Calculations on the Cu-Zr compound CuZr (space group Cm, No. 8) (+1.6% uniaxial strain along [100]) with EAM (force field) (remark: doubtful: it relaxed to a cell whose proportions differ from the given one's by over 8%) yield a volume of 18 Å^3/atom. With PET-OMat-S (machine-learned potential), we obtain for the lead silicide Pb$_{3}$Si (space group P3m1, No. 156) (remark: doubtful: it relaxed to a cell whose proportions differ from the given one's by over 8%) a volume of 36 Å^3/atom. Calculations on W$_{4}$SSe$_{7}$ (space group P3m1, No. 156) with MACE-MPA-0+D3(BJ) (machine-learned potential) yield a volume of 20 Å^3/atom. With PBE+D3(BJ), we obtain for Ga$_{2}$SeS (space group P-6m2, No. 187) a volume of 23 Å^3/atom.